Simulation summary

HSE06+SOC run on Ag2GeO3 (space group P212121) finished: intrinsic Saa(600 K) = -694 μV/K, thermoelectric power of the undoped crystal parallel to the b axis at 600 K = -804 μV/K, intrinsic Seebeck coefficient along the c axis at 600 K = -942 μV/K
r2SCAN meta-GGA run on Al3Au2Sr2 (space group C2/m), 197Au nuclear gamma resonance (NGR) spectrum finished: Au Mössbauer ΔEQ = -1.51 mm/s, EFG tensor eigenvalue Vzz for Au = -13.1 ×10²¹ V/m², electric field gradient asymmetry η at the gold nucleus = 0.76
r2SCAN+U run on TbVO3 (space group P21/c) finished: second-order elastic constant C11 = 340 GPa, second-order elastic constant C12 = 118 GPa, second-order elastic constant C13 = 139 GPa, second-order elastic constant C22 = 298 GPa, second-order elastic constant C23 = 168 GPa, second-order elastic constant C33 = 333 GPa
r2SCAN meta-GGA run on CaPt2Si (space group Pnma) finished: electric field gradient asymmetry η at the silicon nucleus = 0.21
r2SCAN shifted to the HSE06 gap run on Ca(O2)Br (space group C2/m) finished: refractive index at 589 nm = 1.83
r2SCAN meta-GGA run on Ca2OTe (space group P4/nmm) finished: m* (hole polaron) = 1.9 m_0
r2SCAN meta-GGA run on Ca8Pt2Ag (space group Cm) finished: elastic anisotropy (universal index) = 2.0
r2SCAN meta-GGA run on Al3Pt (space group P21/m) finished: EFG tensor eigenvalue Vzz for Pt = -12.9 ×10²¹ V/m², electric field gradient asymmetry η at the platinum nucleus = 0.58
r2SCAN+SOC run on tetradymite-type Sb2SeTe2, conduction-band electrons (remark: The undoped crystal's own electrons and holes change the coefficient by 10 μV/K or more up to 10¹⁸ per cm³ at 300 K, up to 10¹⁹ at 600 K and up to 10¹⁹ at 900 K, and the second set's often at heavier doping and lower temperature too. Those values, of which some even have their sign reversed, hang on the gap, and on giving electrons and holes the same relaxation time. r2SCAN usually makes a gap too narrow. HSE06 gives these bands a gap of 0.03 eV) finished: peak thermoelectric power factor per relaxation time at 600 K for a thermopower magnitude of 100 μV/K or more = 18 ×10¹⁰ W/(m K² s)
r2SCAN with HSE06 band edges run on OS2Y2 (space group P21/c), N(S) center, Wyckoff site 4e at 0.42, 0.22, 0.47, growth conditions giving the lowest defect formation energy finished: energy of defect formation with the Fermi level at the gap centre = 2.09 eV
r2SCAN+SOC run on Zn2InGaO5 (space group P63/mmc) finished: ni at 900 K = 1.4e+15 cm⁻³
r2SCAN+SOC run on AlFeZr (space group Imma) finished: Zr orbital moment for magnetization along the b axis = -0.022 μ_B, Fe orbital moment for magnetization along the b axis = 0.061 μ_B, Al orbital moment for magnetization along the b axis = -0.003 μ_B, orbital moment per Zr atom (M ∥ a) = -0.025 μ_B, orbital moment per Fe atom (M ∥ a) = 0.072 μ_B, orbital moment per Al atom (M ∥ a) = -0.003 μ_B